Task: estimate the DFT-PBEsol result for cubic potassium antimonide (space group Fm-3m, cubic) (lattice parameters set to K<sub>3</sub>Bi values).
Answer: mean nearest-neighbour (NN) spacing 3.696 Å and average distance from the Sb site to its 8 nearest neighbors 3.696 Å

Task: estimate the SCAN result for WNb (space group Cmmm, orthorhombic) (at 6 gigapascals).
Answer: electronic DOS in a window of about ±0.2 eV centered on the Fermi energy 0.574 states/eV per atom

Task: estimate the DFT-PBEsol result for CaCsI<sub>2</sub>Br (space group Pmmm, orthorhombic).
Answer: average ε<sub>∞</sub> 3.533

Task: estimate the SevenNet-0 (machine-learned potential) result for InGa3Al2Sb6 (space group P3m1).
Answer: ΔH<sub>f</sub> -0.1 eV/atom

Task: estimate the DFT-PBEsol result for SnSi<sub>7</sub>C<sub>8</sub> (space group P3m1, trigonal).
Answer: theoretical band gap 0.7 eV

Q: What does DFT-PBEsol give for delta-WN (space group P-6m2) (-1.5% biaxial strain in the (0001) plane)?
A: The theoretical band gap is 0.0 eV.

Q: What does optB88-vdW give for Ti3GeO8 (space group Cm)?
A: The volume is 12 Å^3/atom.

Q: What does DFT-PBE give for InMn2AlSn2 (space group P4mm) (spins alternating (110) planes)?
A: The volume is 20 Å^3/atom.

Q: What does DFT (LDA) give for NiGaZn2 (space group P4/mmm) (remark: doubtful: it includes the strain energy of another functional's geometry)?
A: The ΔH<sub>f</sub> is -0.1 eV/atom.

Task: estimate the DFT-PBE result for CdFe<sub>2</sub>Tb<sub>2</sub> (space group P4/mbm, tetragonal).
Answer: a 7.214 Å and cell length c 4.017 Å

Task: estimate the DFT-PBEsol result for Bi<sub>2</sub>SrO<sub>6</sub> (space group P-31m, trigonal) (-3% axial strain in the [0001] direction).
Answer: theoretical min. direct gap 1.453 eV

Task: estimate the DFT-PBEsol result for K2TaNbO6 (space group P4/mmm) (+1% biaxial strain in the (110) plane).
Answer: E<sub>strained</sub> − E<sub>unstrained</sub> 2.820 meV per atom and avg. in-plane stress (+ = tension) 3.774 GPa